When a shorted capacitor of polar (Pca21) Hf0.5Zr0.5O2 (111) between Ru(0001) electrodes (6 cation planes thick, ordered alloy, hcp Ru strained to fit the film, abrupt single-domain model, polarization counted from cubic fluorite, with 1/4 O added for each outermost cation at its top interface, polarized away from the top interface) is calculated with PBEsol on r2SCAN+rVV10 geometries (remark: not checked against measurements; includes any change in the interface's reconstruction), the energy relative to the stoichiometric interface (O₂ reference at 0 K, uncorrected) is -2.21 eV per O added. When a zero-bias MIM junction of FE Hf₀.₅Zr₀.₅O₂(001) (Pca2_1) with W(110) on both sides (monodomain layer 8 cation planes thick, ordered cation sublattice, abrupt junctions, bcc W strained to be commensurate with the layer, P measured from cubic fluorite, O-rich upper interface (1/2 extra per outermost cation), polarized toward it) is calculated with RPBE on r2SCAN+rVV10 geometries (remark: not checked against measurements; includes any change in the interface's reconstruction), the energy relative to the stoichiometric interface (O₂ reference at 0 K, uncorrected) is -3.39 eV per O added. We ran spin-polarized r2SCAN+rVV10 on geometries relaxed without spin on an MFM capacitor at V = 0 (film: Pca21 Hf₀.₅Zr₀.₅O₂ (001), both electrodes: TiN (111) with Ti termination) (single-domain ordered alloy with 8 cation layers, abrupt contacts to rock-salt TiN strained to the film's lattice, zero of polarization at cubic fluorite, polarized away from the top contact, where 1/2 O is added per outermost cation) (remark: not checked against measurements; the film became distorted at an interface; the reference film became distorted at an interface; includes any change in the interface's reconstruction) and found that its energy relative to the stoichiometric interface (O₂ reference at 0 K, uncorrected) is -5.72 eV per O added.